| Formula | Case | Method | Remark | Result |
|---|---|---|---|---|
| fcc Cu(111) / 3 atomic planes of N-terminated rock-salt TiN(111) / hcp Ru(0001) junction | stacking sequence from the bottom, 13:9:12 surface-cell match, coherency strain at most 2.5%, relative azimuthal rotation of close-packed rows between neighbours 14° then 30° | RPBE | the same calculation in r2SCAN missed its lab check; an idealized interface | ideal work of adhesion between the TiN layer and the copper below it 1.23 J m⁻²; W$_{adh}$ (TiN/upper Ru) 4.10 J m⁻² |
| Ru(0001) under a methylated silica monolayer that faces it with 4 methyl groups per Si8O12 cell | model low-k film | r²SCAN | not checked against measurements; an idealized interface | work of adhesion of the interface 0.043 J m⁻² |
| tungsten/molybdenum/tungsten junction (all body-centered cubic, (110) interfaces, 2 atomic layers of molybdenum) | listed bottom to top, strain ≤ 0.4%, close-packed rows parallel | GGA-PBEsol | the same calculation in r2SCAN missed its lab check; an idealized interface | work of adhesion between the Mo and the upper W 6.74 J m⁻² |
| hcp Ru(0001) / Y-terminated CrB-type YSi(010) junction | bottom-up sequence, lattice matching 16:6 (surface cells), largest strain 1.4%, in-plane rotation of close-packed rows 23° per successive crystal | r²SCAN | this method missed its lab check; an idealized interface | interfacial work of adhesion, YSi overlayer on Ru 2.52 J m⁻² |
| hcp Ru(0001) / 4 atomic planes of bcc Ta(110) / fcc Rh(111) junction | stacking sequence from the bottom, 11:9:11 surface-cell match, coherency strain at most 0.3%, relative azimuthal rotation of close-packed rows between neighbours 5° then 5° | GGA-PBEsol | the same calculation in r2SCAN missed its lab check; an idealized interface | work of adhesion (between the lower Ru and the Ta) 5.50 J/m²; work of adhesion between the Ta and the upper Rh 5.74 J m⁻² |
| bcc Mo(110) / L12 Al3Lu(111) junction | bottom-up layer order, 18:4 surface-cell ratio, up to 2.3% applied strain, close-packed rows parallel | RPBE | the same calculation in r2SCAN missed its lab check; an idealized interface | interfacial work of adhesion, Al$_{3}$Lu overlayer on Mo 3.16 J m⁻² |
| the hcp Ru(0001) / Ta-terminated CuAl2-type Ta2Si(110) junction | listed from the bottom up, matched at 13:4 surface cells, strained by up to 1.8%, each crystal's close-packed rows turned from the last one's by 15° | GGA-PBEsol | the same calculation in r2SCAN missed its lab check; an idealized interface; a lower structure may exist | interfacial work of adhesion, Ta$_{2}$Si overlayer on Ru 4.61 J m⁻² |
| the bcc Mo(110) / Lu-terminated C15 Al2Lu(111) junction | listed from the bottom up, matched at 14:4 surface cells, strained by up to 2.9%, close-packed rows parallel | r²SCAN | this method missed its lab check; an idealized interface; it has moments that may be an artifact | interfacial work of adhesion, Al$_{2}$Lu overlayer on Mo 2.95 J m⁻² |